Simulation summary

We ran DFT (PBEsol) on a film, in (110) orientation, of Sr2V2O7 (distrontium divanadate) (about 12 Å thick (on the ordered crystal's own axes)) and found that its lattice constant a is 4.985 Å, its lattice constant b is 6.138 Å, its mean distance to the nearest neighbour is 1.829 Å and its height between the outermost atoms is 10.15 Å.
When a (110)-oriented Ti5RuFe4 surface [P4/mmm] (8.3 Å film) is calculated with DFT (PBEsol), the mean distance to the nearest neighbour is 2.452 Å, the distance between the film's outermost nuclei is 6.357 Å and the shortest distance between two atoms is 2.346 Å.
When ScZrRuGa [P4mm] is calculated with DFT (PBEsol), the density of states within about 0.4 eV of the Fermi level is 0.414 states/eV per atom.
When a (001)-oriented BaCuGa2 surface [Cmcm] (14.2 Å film) is calculated with DFT (PBEsol) (remark: doubtful), the density of states within about 0.2 eV of the Fermi level is 0.517 states/eV per atom.
When a film, in (11-20) orientation, of Cs2KI3 (about 10 Å thick ({110} on the underlying cubic axes), with Tl for the outermost Cs) is calculated with HSEsol, the ionization potential is 6.12 eV.
We ran r2SCAN meta-GGA on the (001) surface of RuSbAs [P21/c] (11.4 Å film) and found that its work function is 4.72 eV.
We ran r2SCAN meta-GGA on an In atom occupying an Au lattice site (In_Au) in YNiAu [P21/c] (1 in 8) and found that its lattice constant a is 6.116 Å, its lattice constant b is 5.318 Å, its lattice constant c is 7.472 Å, its mean distance from the doped site to its 3 nearest neighbours is 2.601 Å and its change in volume per atom is 1.083 %.
We ran HSE06 hybrid DFT on a (110)-oriented HfTe2Cl2 surface [C2/m] (10.7 Å film) (remark: doubtful) and found that its work function is 5.33 eV.
When Ta6Cu3Pd [Amm2] is calculated with r2SCAN meta-GGA, the density of states within about 0.4 eV of the Fermi level is 0.588 states/eV per atom and the energy of mixing from Ta3Pd2 and Ta3Cu2 in the I4/mmm structure is -14.73 meV/atom.
We ran DFT (PBEsol) on a (11-20) film of MnCuGa (about 8 Å thick) and found that its lattice constant a is 2.660 Å, its lattice constant b is 7.056 Å, its mean distance to the nearest neighbour is 2.460 Å and its height between the outermost atoms is 6.441 Å.
We ran DFT-LDA on a (11-20)-oriented AlGeP surface [P3m1] (9.8 Å film) and found that its ionization potential is 5.14 eV.
When a Na atom occupying a Mg lattice site (Na_Mg) in MgVO3 [Cmcm] (1 in 6) is calculated with r²SCAN+D3(BJ)-ATM, the calculated widest gap near the Fermi level is 2.025 eV and the calculated gap between filled and empty levels is 0.000 eV.